First-principles data

PBEsol on HSE06 geometries predicts that an oxygen-for-carbon substitution paired with a titanium-for-silicon substitution in 4H-SiC (4H polytype, charge -1, spin 1/2, on the hexagonal site of C and the quasi-cubic site of Si, about Cs symmetry, nucleus: Si with 4 C at 1.84 to 1.89 Å, 3.32 Å from the atom with the most spin, mean of 2 alike) (remark: the isotropic part lacks core polarization) has a ²⁹Si isotropic hf coupling (A<sub>xx</sub> + A<sub>yy</sub> + A<sub>zz</sub>)/3 of -21.5 MHz and a b(²⁹Si) (A∥ = a + 2b) of -1.27 MHz.